Relaxed structures from a DFT study of the reaction O-H* + InMe2(dmp) → O-InMe(dmp)* + CH4 (first ligand exchange; dmp = 3-dimethylaminopropyl) on hydroxylated α-Al2O3(0001), with 15.3 bridging OH per nm²

They can include metastable forms, forms that only their symmetry keeps from distorting, and reference structures, such as a clean host or a free molecule. Many lattices were held, and may come from another functional. Learned potentials proposed many of the starting structures, and made any amorphous part.

A slab (49 Al, 7 C, 39 H, 1 In, 1 N and 84 O atoms), relaxed in r2SCAN+rVV10 with the first 35 atoms held:
181
Lattice="12.5758 0 0 -6.2879 10.891 0 0 0 27.5" pbc="T T F"
Al 0.001 0 6
Al 8.085 1.556 6
Al 3.594 3.112 6
Al -0.897 4.668 6
Al 7.187 6.224 6
Al 2.696 7.78 6
Al -1.796 9.335 6
O 11.002 0.59 6.137
O 1.299 1.069 6.137
O 3.871 1.453 6.137
O 6.511 2.146 6.137
O 9.383 2.625 6.137
O -0.621 3.009 6.137
O 2.019 3.702 6.137
O 4.892 4.181 6.137
O 7.464 4.565 6.137
O -2.472 5.258 6.137
O 0.401 5.737 6.137
O 2.972 6.121 6.137
O 5.612 6.814 6.137
O -4.091 7.293 6.137
O -1.519 7.677 6.137
O 1.121 8.369 6.137
O 3.994 8.848 6.137
O 6.565 9.233 6.137
O -3.37 9.925 6.137
O -0.498 10.404 6.137
O 2.074 10.788 6.137
Al 5.39 1.038 7.002
Al 0.899 2.594 7.002
Al 8.984 4.149 7.002
Al 4.492 5.705 7.002
Al 0.001 7.261 7.002
Al -4.49 8.817 7.002
Al 3.594 10.373 7.002
Al 2.695 0.52 7.28
Al 10.781 2.075 7.279
Al 6.289 3.631 7.278
Al 1.797 5.187 7.28
Al -2.695 6.741 7.278
Al 5.391 8.299 7.28
Al 0.9 9.855 7.279
O 4.279 0.066 8.282
O 6.787 0.556 8.277
O 9.6 0.931 8.276
O -0.213 1.626 8.28
O 2.296 2.119 8.28
O 5.107 2.487 8.279
O 7.869 3.176 8.278
O 10.38 3.67 8.274
O 0.617 4.047 8.281
O 3.377 4.734 8.278
O 5.887 5.224 8.275
O 8.698 5.598 8.275
O -1.115 6.291 8.278
O 1.397 6.782 8.278
O 4.206 7.153 8.278
O 6.971 7.848 8.276
O -3.093 8.337 8.277
O -0.285 8.711 8.28
O 2.48 9.401 8.278
O 4.994 9.896 8.277
O -4.772 10.269 8.277
Al 8.089 1.552 9.148
Al 3.595 3.113 9.148
Al -0.901 4.666 9.148
Al 7.185 6.222 9.147
Al -1.798 9.332 9.148
Al 0.006 0.005 9.155
Al 2.696 7.778 9.152
Al 5.389 1.034 9.609
Al 0.899 2.601 9.616
Al 8.975 4.145 9.606
Al 4.489 5.706 9.606
Al -0.003 7.264 9.602
Al -4.495 8.82 9.606
Al 3.601 10.372 9.606
O 8.367 0.12 10.455
O 11.191 0.48 10.466
O 1.116 0.967 10.466
O 3.864 1.673 10.456
O 6.7 2.025 10.458
O 9.197 2.517 10.461
O -0.623 3.239 10.459
O 2.207 3.607 10.482
O 4.699 4.076 10.467
O 7.455 4.784 10.455
O -2.294 5.143 10.456
O 0.199 5.644 10.466
O 2.972 6.33 10.468
O 5.802 6.702 10.452
O 8.29 7.184 10.452
O -1.523 7.893 10.471
O 1.309 8.256 10.461
O 3.817 8.738 10.455
O 6.57 9.463 10.46
O -3.18 9.813 10.46
O -0.677 10.288 10.474
Al 2.699 0.516 11.394
Al 10.781 2.077 11.388
Al 6.294 3.622 11.382
Al 1.772 5.208 11.404
Al -2.73 6.726 11.372
Al 5.41 8.304 11.389
Al 0.924 9.846 11.366
Al 12.558 0.027 11.728
Al 8.062 1.569 11.716
Al 3.582 3.118 11.707
Al -0.925 4.693 11.713
Al 7.144 6.237 11.717
Al 2.728 7.789 11.721
Al -1.817 9.344 11.709
O 5.128 2.641 12.525
O 8.678 5.753 12.549
O 4.264 7.316 12.524
O 6.943 0.414 12.604
H 4.823 0.598 12.648
O 9.603 1.101 12.563
O -0.424 1.551 12.622
O 2.441 2.013 12.592
O 7.656 3.087 12.62
O -2.046 3.561 12.602
H 8.41 3.703 12.649
O 0.616 4.257 12.567
O 6.019 5.102 12.593
H 3.96 5.285 12.614
O -1.394 6.193 12.635
O 1.647 6.665 12.638
O 6.777 7.767 12.614
O -2.965 8.225 12.581
H 7.542 8.368 12.633
O -0.271 8.816 12.601
O 2.279 9.311 12.606
O 5.143 9.785 12.599
O -4.76 10.443 12.564
O -2.208 10.86 12.626
H 0.327 2.171 12.657
O 3.21 4.653 12.677
H -0.798 6.949 12.69
H 3.032 9.927 12.651
H 0.845 7.175 12.792
H 7.361 0.146 13.428
H -1.653 3.297 13.439
H 6.368 4.828 13.446
H 5.481 9.483 13.447
H 9.773 1.357 13.471
H 2.735 1.796 13.482
H 5.313 2.791 13.453
H 0.724 4.575 13.473
H 8.874 5.962 13.463
H 4.401 7.404 13.47
H -2.674 7.972 13.461
H -0.154 9.209 13.47
H -4.57 10.653 13.479
H 4.131 2.006 14.72
In 2.971 4.605 15.035
H 0.43 5.808 15.013
H 5.15 6.396 15.017
H 0.473 0.688 15.088
H 3.629 7.297 15.3
H 0.216 4.056 15.357
C 4.128 2.763 15.515
C 0.854 4.931 15.511
C 4.181 6.379 15.528
H 5.163 3.135 15.572
H 2.672 0.517 15.813
C 0.25 1.014 16.108
H -0.685 1.581 16.069
N 1.312 1.865 16.609
H 0.852 5.14 16.586
H 4.387 6.39 16.604
H 0.079 0.121 16.742
C 2.568 1.136 16.716
C 3.802 2.025 16.819
H 4.638 1.367 17.096
H 2.537 0.433 17.575
H 3.695 2.722 17.66
H 0.004 3.017 17.763
C 0.925 2.443 17.884
H 1.696 3.124 18.248
H 0.756 1.669 18.659

A slab (49 Al, 7 C, 39 H, 1 In, 1 N and 84 O atoms), relaxed in r2SCAN+rVV10 with the first 35 atoms held:
181
Lattice="12.5758 0 0 -6.2879 10.891 0 0 0 27.5" pbc="T T F"
Al 0.001 0 6
Al 8.085 1.556 6
Al 3.594 3.112 6
Al -0.897 4.668 6
Al 7.187 6.224 6
Al 2.696 7.78 6
Al -1.796 9.335 6
O 11.002 0.59 6.137
O 1.299 1.069 6.137
O 3.871 1.453 6.137
O 6.511 2.146 6.137
O 9.383 2.625 6.137
O -0.621 3.009 6.137
O 2.019 3.702 6.137
O 4.892 4.181 6.137
O 7.464 4.565 6.137
O -2.472 5.258 6.137
O 0.401 5.737 6.137
O 2.972 6.121 6.137
O 5.612 6.814 6.137
O -4.091 7.293 6.137
O -1.519 7.677 6.137
O 1.121 8.369 6.137
O 3.994 8.848 6.137
O 6.565 9.233 6.137
O -3.37 9.925 6.137
O -0.498 10.404 6.137
O 2.074 10.788 6.137
Al 5.39 1.038 7.002
Al 0.899 2.594 7.002
Al 8.984 4.149 7.002
Al 4.492 5.705 7.002
Al 0.001 7.261 7.002
Al -4.49 8.817 7.002
Al 3.594 10.373 7.002
Al 2.695 0.521 7.28
Al 10.781 2.075 7.279
Al 6.288 3.631 7.279
Al 1.798 5.187 7.28
Al -2.695 6.741 7.278
Al 5.39 8.299 7.279
Al 0.9 9.855 7.279
O 4.278 0.065 8.282
O 6.787 0.555 8.278
O 9.6 0.932 8.276
O -0.214 1.626 8.28
O 2.296 2.118 8.278
O 5.107 2.487 8.279
O 7.869 3.176 8.278
O 10.379 3.67 8.275
O 0.616 4.047 8.28
O 3.377 4.734 8.279
O 5.888 5.225 8.274
O 8.698 5.599 8.276
O -1.115 6.291 8.279
O 1.397 6.783 8.277
O 4.207 7.154 8.276
O 6.971 7.848 8.277
O -3.092 8.337 8.278
O -0.284 8.71 8.28
O 2.48 9.401 8.278
O 4.994 9.897 8.277
O -4.771 10.269 8.278
Al 8.087 1.553 9.148
Al 7.184 6.221 9.147
Al 2.696 7.778 9.15
Al -1.797 9.332 9.147
Al 0.006 0.005 9.152
Al 3.594 3.111 9.154
Al -0.9 4.666 9.15
Al 5.386 1.036 9.609
Al 0.899 2.602 9.615
Al 8.975 4.146 9.606
Al 4.488 5.705 9.607
Al -0.002 7.261 9.603
Al -4.494 8.82 9.605
Al 3.601 10.373 9.605
O 8.367 0.121 10.455
O 11.191 0.482 10.465
O 1.116 0.969 10.465
O 3.865 1.674 10.457
O 6.698 2.025 10.461
O 9.195 2.518 10.463
O -0.625 3.238 10.459
O 2.205 3.6 10.475
O 4.702 4.076 10.463
O 7.455 4.784 10.455
O -2.293 5.143 10.46
O 0.202 5.643 10.47
O 2.971 6.339 10.462
O 5.801 6.703 10.453
O 8.29 7.184 10.453
O -1.522 7.892 10.473
O 1.308 8.258 10.461
O 3.817 8.741 10.454
O 6.57 9.464 10.459
O -3.181 9.813 10.461
O -0.677 10.288 10.474
Al 2.7 0.519 11.389
Al 10.781 2.077 11.389
Al 6.286 3.622 11.382
Al 1.787 5.205 11.415
Al -2.728 6.725 11.371
Al 5.409 8.304 11.386
Al 0.925 9.847 11.364
Al 12.558 0.027 11.723
Al 8.061 1.571 11.716
Al 3.571 3.14 11.722
Al -0.92 4.692 11.716
Al 7.144 6.239 11.716
Al 2.727 7.786 11.716
Al -1.817 9.344 11.708
O 5.117 2.636 12.534
O 8.679 5.753 12.55
O 4.263 7.314 12.528
O 6.943 0.413 12.605
H 4.825 0.602 12.638
O 9.601 1.101 12.565
O -0.422 1.549 12.625
O 2.455 2.001 12.611
O 7.654 3.088 12.623
O -2.043 3.559 12.605
H 8.409 3.703 12.645
O 0.62 4.241 12.559
O 6.028 5.102 12.598
H 3.926 5.29 12.64
O -1.397 6.187 12.645
O 1.628 6.677 12.641
O 6.776 7.769 12.616
O -2.963 8.224 12.582
H 7.54 8.374 12.631
O -0.271 8.817 12.6
O 2.281 9.31 12.605
O 5.14 9.784 12.594
H 3.034 9.927 12.648
O -4.763 10.445 12.567
O -2.204 10.861 12.626
H 0.326 2.172 12.655
O 3.177 4.665 12.65
H -0.795 6.938 12.709
H 0.831 7.21 12.746
H 7.363 0.15 13.429
H -1.643 3.294 13.439
H 6.419 4.814 13.427
H 5.482 9.49 13.443
H 9.768 1.366 13.47
H 2.838 1.737 13.452
H 5.283 2.831 13.459
H 0.788 4.534 13.459
H 8.884 5.965 13.46
H 4.38 7.472 13.466
H -2.669 7.972 13.46
H -0.15 9.216 13.466
H -4.611 10.715 13.473
H 2.927 7.829 14.836
H 5.238 3.933 14.909
H 0.115 5.383 14.979
H 4.042 2.659 15.186
H 0.449 3.682 15.402
In 2.86 5.149 15.515
H 4.538 7.388 15.484
C 4.437 3.604 15.578
C 0.708 4.724 15.621
C 3.455 7.255 15.602
H 0.394 4.935 16.647
H 3.185 7.679 16.574
C 4.987 3.4 16.987
H 5.515 2.441 17.09
H 5.734 4.168 17.218
H 3.141 2.667 17.796
C 3.888 3.432 18.04
H 4.887 5.96 17.984
N 3.181 4.724 18.076
H 1.326 3.825 18.46
C 4.031 5.775 18.633
H 3.461 6.702 18.704
C 1.966 4.607 18.875
H 1.417 5.551 18.855
H 4.287 3.195 19.043
H 4.394 5.506 19.639
H 2.192 4.357 19.925

A slab (49 Al, 7 C, 39 H, 1 In, 1 N and 84 O atoms), relaxed in r2SCAN+rVV10 with the first 35 atoms held:
181
Lattice="12.5758 0 0 -6.2879 10.891 0 0 0 27.5" pbc="T T F"
Al 0.001 0 6
Al 8.085 1.556 6
Al 3.594 3.112 6
Al -0.897 4.668 6
Al 7.187 6.224 6
Al 2.696 7.78 6
Al -1.796 9.335 6
O 11.002 0.59 6.137
O 1.299 1.069 6.137
O 3.871 1.453 6.137
O 6.511 2.146 6.137
O 9.383 2.625 6.137
O -0.621 3.009 6.137
O 2.019 3.702 6.137
O 4.892 4.181 6.137
O 7.464 4.565 6.137
O -2.472 5.258 6.137
O 0.401 5.737 6.137
O 2.972 6.121 6.137
O 5.612 6.814 6.137
O -4.091 7.293 6.137
O -1.519 7.677 6.137
O 1.121 8.369 6.137
O 3.994 8.848 6.137
O 6.565 9.233 6.137
O -3.37 9.925 6.137
O -0.498 10.404 6.137
O 2.074 10.788 6.137
Al 5.39 1.038 7.002
Al 0.899 2.594 7.002
Al 8.984 4.149 7.002
Al 4.492 5.705 7.002
Al 0.001 7.261 7.002
Al -4.49 8.817 7.002
Al 3.594 10.373 7.002
Al 2.695 0.521 7.28
Al 10.781 2.075 7.279
Al 6.288 3.631 7.279
Al 1.798 5.186 7.28
Al -2.695 6.741 7.278
Al 5.39 8.299 7.279
Al 0.9 9.855 7.278
O 4.278 0.065 8.281
O 6.787 0.555 8.278
O 9.6 0.932 8.276
O -0.214 1.626 8.28
O 2.296 2.119 8.279
O 5.107 2.487 8.279
O 7.869 3.176 8.278
O 10.379 3.67 8.276
O 0.616 4.047 8.281
O 3.377 4.733 8.28
O 5.887 5.225 8.275
O 8.698 5.599 8.276
O -1.116 6.291 8.279
O 1.397 6.782 8.277
O 4.207 7.154 8.276
O 6.971 7.848 8.277
O -3.093 8.337 8.278
O -0.285 8.71 8.28
O 2.481 9.401 8.277
O 4.995 9.897 8.277
O -4.771 10.269 8.278
Al 8.088 1.553 9.148
Al 7.184 6.221 9.148
Al 2.696 7.777 9.148
Al -1.798 9.332 9.147
Al 0.006 0.006 9.152
Al 3.594 3.111 9.155
Al -0.9 4.667 9.15
Al 5.386 1.036 9.609
Al 0.899 2.603 9.615
Al 8.974 4.146 9.607
Al 4.488 5.704 9.608
Al -0.003 7.261 9.602
Al -4.495 8.819 9.605
Al 3.602 10.373 9.604
O 8.369 0.121 10.454
O 11.191 0.482 10.464
O 1.116 0.969 10.465
O 3.864 1.673 10.457
O 6.699 2.024 10.46
O 9.196 2.519 10.463
O -0.624 3.239 10.46
O 2.204 3.601 10.482
O 4.7 4.075 10.466
O 7.453 4.784 10.456
O -2.294 5.143 10.46
O 0.2 5.644 10.468
O 2.973 6.336 10.465
O 5.799 6.703 10.454
O 8.289 7.184 10.454
O -1.522 7.892 10.473
O 1.308 8.259 10.456
O 3.818 8.74 10.453
O 6.57 9.463 10.459
O -3.181 9.813 10.461
O -0.677 10.288 10.473
Al 2.7 0.517 11.39
Al 10.781 2.077 11.388
Al 6.286 3.62 11.384
Al 1.785 5.207 11.417
Al -2.73 6.726 11.372
Al 5.409 8.304 11.387
Al 0.925 9.848 11.359
Al 12.558 0.026 11.721
Al 8.062 1.571 11.716
Al 3.573 3.136 11.724
Al -0.923 4.694 11.716
Al 7.141 6.236 11.718
Al 2.727 7.787 11.714
Al -1.817 9.343 11.708
O 5.119 2.632 12.531
O 8.676 5.752 12.549
O 4.26 7.317 12.532
O 6.949 0.409 12.605
H 4.827 0.599 12.639
O 9.603 1.101 12.566
O -0.421 1.549 12.621
O 2.457 2 12.614
H 0.329 2.17 12.647
O 7.654 3.087 12.623
O -2.04 3.556 12.608
H 8.406 3.705 12.646
O 0.616 4.255 12.563
O 6.02 5.102 12.595
O -1.404 6.186 12.648
O 1.619 6.681 12.627
O 6.775 7.769 12.617
O -2.965 8.225 12.58
H 7.541 8.37 12.632
O -0.27 8.815 12.598
O 2.281 9.311 12.602
O 5.141 9.785 12.595
H 3.035 9.927 12.644
O -4.763 10.444 12.567
O -2.203 10.859 12.626
O 3.182 4.655 12.671
H 3.929 5.284 12.652
H -0.802 6.934 12.725
H 0.819 7.213 12.711
H 7.39 0.124 13.411
H -1.631 3.287 13.437
H 6.384 4.82 13.439
H 5.491 9.491 13.44
H 9.77 1.375 13.469
H 2.842 1.734 13.455
H 5.3 2.803 13.458
H 0.777 4.547 13.464
H 8.884 5.958 13.46
H 4.37 7.473 13.471
H -2.675 7.974 13.46
H -0.146 9.212 13.465
H -4.613 10.719 13.472
H 2.755 7.396 14.737
H 0.903 3 14.863
H 5.554 3.645 15.032
H 4.371 2.351 15.25
H 0.192 4.542 15.397
In 3.008 4.753 15.458
H 4.348 7.193 15.536
C 4.699 3.325 15.639
C 1.012 3.833 15.562
C 3.288 6.914 15.558
H 2.872 7.296 16.496
H 0.883 3.433 16.572
C 5.166 3.16 17.089
H 5.671 2.198 17.248
H 5.914 3.922 17.331
H 5.021 5.777 17.808
H 3.282 2.472 17.861
N 3.331 4.538 18.049
C 4.026 3.243 18.096
C 4.197 5.623 18.504
H 3.622 6.549 18.549
H 1.499 3.663 18.581
H 1.563 5.426 18.746
C 2.13 4.502 18.877
H 4.393 3.049 19.121
H 4.607 5.413 19.506
H 2.378 4.39 19.946

A slab (49 Al, 7 C, 39 H, 1 In, 1 N and 84 O atoms), relaxed in r2SCAN+rVV10 with the first 35 atoms held:
181
Lattice="12.5758 0 0 -6.2879 10.891 0 0 0 27.5" pbc="T T F"
Al 0.001 0 6
Al 8.085 1.556 6
Al 3.594 3.112 6
Al -0.897 4.668 6
Al 7.187 6.224 6
Al 2.696 7.78 6
Al -1.796 9.335 6
O 11.002 0.59 6.137
O 1.299 1.069 6.137
O 3.871 1.453 6.137
O 6.511 2.146 6.137
O 9.383 2.625 6.137
O -0.621 3.009 6.137
O 2.019 3.702 6.137
O 4.892 4.181 6.137
O 7.464 4.565 6.137
O -2.472 5.258 6.137
O 0.401 5.737 6.137
O 2.972 6.121 6.137
O 5.612 6.814 6.137
O -4.091 7.293 6.137
O -1.519 7.677 6.137
O 1.121 8.369 6.137
O 3.994 8.848 6.137
O 6.565 9.233 6.137
O -3.37 9.925 6.137
O -0.498 10.404 6.137
O 2.074 10.789 6.137
Al 5.391 1.038 7.002
Al 0.899 2.594 7.002
Al 8.984 4.149 7.002
Al 4.492 5.705 7.002
Al 0.001 7.261 7.002
Al -4.491 8.817 7.002
Al 3.594 10.373 7.002
Al 2.696 0.52 7.279
Al 10.78 2.076 7.279
Al 6.288 3.631 7.279
Al 1.797 5.186 7.28
Al -2.695 6.741 7.279
Al 5.391 8.299 7.278
Al 0.9 9.856 7.278
O 4.279 0.066 8.281
O 6.788 0.557 8.279
O 9.6 0.93 8.274
O -0.214 1.625 8.279
O 2.297 2.116 8.275
O 5.107 2.487 8.278
O 7.867 3.177 8.276
O 10.38 3.671 8.275
O 0.615 4.048 8.282
O 3.377 4.736 8.282
O 5.887 5.226 8.273
O 8.699 5.598 8.276
O -1.112 6.29 8.282
O 1.397 6.783 8.279
O 4.206 7.154 8.278
O 6.971 7.847 8.276
O -3.091 8.336 8.276
O -0.282 8.71 8.281
O 2.479 9.402 8.278
O 4.994 9.896 8.275
O -4.771 10.267 8.275
Al 8.088 1.557 9.149
Al 7.186 6.221 9.147
Al 2.695 7.78 9.144
Al -1.797 9.333 9.146
Al 0.007 0.003 9.151
Al 3.595 3.109 9.152
Al -0.901 4.665 9.158
Al 5.388 1.037 9.61
Al 0.896 2.597 9.611
Al 8.978 4.146 9.608
Al 4.487 5.704 9.608
Al -0.005 7.261 9.603
Al -4.49 8.819 9.603
Al 3.602 10.379 9.603
O 3.821 8.744 10.448
O 8.368 0.121 10.456
O 11.192 0.479 10.463
O 1.121 0.965 10.46
O 3.872 1.677 10.464
O 6.695 2.026 10.467
O 9.191 2.514 10.452
O -0.623 3.239 10.46
O 2.207 3.592 10.462
O 4.706 4.075 10.462
O 7.456 4.785 10.456
O -2.288 5.145 10.459
O 0.208 5.651 10.486
O 2.961 6.35 10.47
O 5.799 6.702 10.452
O 8.291 7.184 10.453
O -1.525 7.89 10.469
O 1.31 8.256 10.472
O 6.573 9.462 10.455
O -3.178 9.813 10.457
O -0.676 10.288 10.469
Al 2.705 0.519 11.389
Al 10.778 2.074 11.393
Al 6.288 3.624 11.386
Al 1.794 5.188 11.388
Al -2.726 6.723 11.375
Al 5.415 8.305 11.38
Al 0.921 9.858 11.366
Al -0.013 0.026 11.72
Al 8.067 1.573 11.719
Al 3.57 3.147 11.723
Al -0.927 4.675 11.738
Al 7.144 6.238 11.715
Al 2.744 7.811 11.704
Al -1.814 9.342 11.705
O 0.634 4.256 12.546
O 4.257 7.316 12.525
O 6.938 0.418 12.6
O 9.601 1.109 12.574
O -0.417 1.541 12.611
O 2.457 2.003 12.611
H 0.321 2.172 12.645
O 5.109 2.657 12.566
O 7.657 3.092 12.624
O 10.514 3.545 12.58
H 8.417 3.702 12.635
O 3.158 4.685 12.605
O 6.027 5.105 12.603
H 3.91 5.302 12.645
O 8.674 5.757 12.553
H 0.794 7.323 12.602
O 6.775 7.77 12.611
O -2.959 8.225 12.579
H 7.539 8.374 12.627
O -0.257 8.809 12.569
O 2.288 9.322 12.606
O 5.15 9.779 12.597
O -4.757 10.44 12.561
O -2.201 10.856 12.623
H 4.837 0.587 12.65
O -1.412 6.171 12.656
O 1.58 6.747 12.698
H 3.029 9.955 12.66
H -0.809 6.91 12.778
H 7.337 0.141 13.43
H 2.848 1.729 13.446
H 6.425 4.831 13.434
H 5.518 9.467 13.43
H 9.784 1.462 13.452
H 5.289 2.904 13.473
H 10.684 3.25 13.494
H 0.857 4.433 13.463
H 8.877 5.982 13.461
H 4.395 7.484 13.459
H -2.693 8.006 13.475
H -0.146 9.108 13.478
H -4.594 10.694 13.471
H -0.79 4.676 14.693
H 11.151 0.444 15.004
H 1.74 3.875 14.951
In 1.731 6.673 15.044
H 0.065 2.25 15.127
H -0.885 7.722 15.066
H 3.803 8.501 15.073
H 4.539 6.881 15.305
H 9.432 0.672 15.384
N 10.6 2.428 15.38
H 0.253 9.07 15.37
C 3.684 7.521 15.546
C 10.448 0.998 15.632
C -0.303 4.312 15.607
C 1.205 4.595 15.586
C 0.05 8.008 15.559
C -0.612 2.826 15.769
H 8.588 2.843 15.758
H 9.665 4.242 15.878
C 9.574 3.176 16.095
H -0.762 4.885 16.422
H 1.624 4.445 16.589
H 3.704 7.685 16.629
H -0.12 7.917 16.637
H 10.633 0.744 16.691
H -0.411 2.519 16.815
H 9.638 3.035 17.189

A slab (49 Al, 7 C, 39 H, 1 In, 1 N and 84 O atoms), relaxed in r2SCAN+rVV10 with the first 35 atoms held:
181
Lattice="12.5758 0 0 -6.2879 10.891 0 0 0 27.5" pbc="T T F"
Al 0.001 0 6
Al 8.085 1.556 6
Al 3.594 3.112 6
Al -0.897 4.668 6
Al 7.187 6.224 6
Al 2.696 7.78 6
Al -1.796 9.335 6
O 11.002 0.59 6.137
O 1.299 1.069 6.137
O 3.871 1.453 6.137
O 6.511 2.146 6.137
O 9.383 2.625 6.137
O -0.621 3.009 6.137
O 2.019 3.702 6.137
O 4.892 4.181 6.137
O 7.464 4.565 6.137
O -2.472 5.258 6.137
O 0.401 5.737 6.137
O 2.972 6.121 6.137
O 5.612 6.814 6.137
O -4.091 7.293 6.137
O -1.519 7.677 6.137
O 1.121 8.369 6.137
O 3.994 8.848 6.137
O 6.565 9.233 6.137
O -3.37 9.925 6.137
O -0.498 10.404 6.137
O 2.074 10.789 6.137
Al 5.391 1.038 7.002
Al 0.899 2.594 7.002
Al 8.984 4.149 7.002
Al 4.492 5.705 7.002
Al 0.001 7.261 7.002
Al -4.491 8.817 7.002
Al 3.594 10.373 7.002
Al 2.695 0.52 7.28
Al 10.78 2.075 7.279
Al 6.288 3.631 7.28
Al 1.798 5.186 7.278
Al -2.695 6.741 7.278
Al 5.392 8.299 7.279
Al 0.899 9.856 7.279
O 4.279 0.065 8.282
O 6.788 0.556 8.279
O 9.599 0.932 8.277
O -0.213 1.624 8.279
O 2.297 2.116 8.274
O 5.107 2.485 8.279
O 7.867 3.176 8.279
O 10.377 3.67 8.273
O 0.614 4.048 8.277
O 3.378 4.736 8.278
O 5.889 5.227 8.273
O 8.698 5.599 8.276
O -1.114 6.291 8.279
O 1.397 6.784 8.278
O 4.207 7.154 8.277
O 6.971 7.849 8.276
O -3.092 8.338 8.278
O -0.282 8.71 8.283
O 2.479 9.401 8.28
O 4.995 9.897 8.276
O -4.77 10.268 8.277
Al -0.902 4.664 9.146
Al 7.185 6.223 9.148
Al 2.697 7.779 9.145
Al 0.009 0.004 9.153
Al 8.086 1.554 9.151
Al 3.594 3.109 9.151
Al -1.798 9.334 9.15
Al 5.385 1.035 9.613
Al 0.897 2.596 9.61
Al 8.974 4.147 9.607
Al 4.49 5.703 9.606
Al -0.004 7.264 9.602
Al -4.489 8.822 9.607
Al 3.602 10.377 9.604
O -0.63 3.239 10.448
O 8.368 0.121 10.457
O 11.193 0.482 10.463
O 1.119 0.97 10.47
O 3.866 1.673 10.464
O 6.696 2.024 10.468
O 9.194 2.519 10.464
O 2.207 3.595 10.451
O 4.704 4.074 10.458
O 7.455 4.785 10.457
O -2.292 5.145 10.457
O 0.208 5.651 10.473
O 2.965 6.347 10.464
O 5.801 6.703 10.453
O 8.291 7.185 10.453
O -1.523 7.892 10.471
O 1.31 8.25 10.477
O 3.821 8.743 10.451
O 6.575 9.465 10.46
O -3.18 9.815 10.467
O -0.673 10.285 10.473
Al 2.704 0.523 11.421
Al 10.783 2.078 11.385
Al 6.284 3.624 11.388
Al 1.795 5.185 11.377
Al -2.729 6.728 11.375
Al 5.417 8.308 11.383
Al 0.924 9.851 11.371
Al -0.014 0.027 11.722
Al 8.063 1.572 11.722
Al 3.564 3.134 11.717
Al -0.927 4.695 11.713
Al 7.145 6.239 11.717
Al 2.743 7.802 11.708
Al -1.812 9.341 11.71
O 5.11 2.656 12.546
O 0.621 4.255 12.515
O 8.679 5.753 12.55
O 4.264 7.321 12.522
O 6.945 0.413 12.607
H 4.826 0.605 12.633
O 9.606 1.101 12.564
O -0.418 1.552 12.62
O 2.462 2.01 12.623
H 0.344 2.158 12.631
O 7.654 3.089 12.627
O -2.041 3.557 12.603
H 8.408 3.706 12.649
O 3.164 4.679 12.601
O 6.026 5.106 12.603
H 3.929 5.282 12.621
O -1.402 6.184 12.643
O 6.776 7.771 12.613
O -2.96 8.225 12.584
H 7.539 8.375 12.643
O -0.258 8.802 12.588
O 2.289 9.314 12.605
O 5.143 9.786 12.594
O -4.767 10.454 12.587
O -2.193 10.853 12.625
O 1.629 6.699 12.701
H -0.802 6.934 12.727
H 0.837 7.267 12.734
H 3.04 9.934 12.653
H 7.35 0.135 13.434
H -1.643 3.285 13.436
H 6.414 4.821 13.435
H 5.499 9.488 13.436
H 9.777 1.358 13.471
H 2.812 1.895 13.526
H 5.236 2.869 13.472
H 0.829 4.327 13.452
H 8.886 5.965 13.46
H 4.427 7.421 13.462
H -2.682 7.988 13.472
H -0.143 9.12 13.491
H -4.637 10.792 13.475
H 1.434 3.3 14.654
H 5.046 0.702 14.815
H 4.774 6.002 14.932
In 1.971 6.112 14.974
H -0.465 7.478 15.105
H -3.399 10.831 15.217
H 0.885 8.644 15.282
H 5.551 2.31 15.389
C 1.255 4.043 15.438
H 4.267 7.639 15.437
C 4.044 6.569 15.517
C 4.883 1.463 15.58
N 3.492 1.904 15.551
H 0.169 4.106 15.59
C 0.512 7.654 15.568
H 1.579 1.038 15.724
C 2.629 0.774 15.876
H 3.973 3.833 16.142
C 3.341 3.014 16.507
H 5.16 1.048 16.566
H 4.184 6.305 16.571
C 1.921 3.52 16.713
H 0.366 7.656 16.653
H 2.756 0.433 16.92
H 1.323 2.716 17.166
H 3.747 2.701 17.49
H 1.977 4.297 17.488
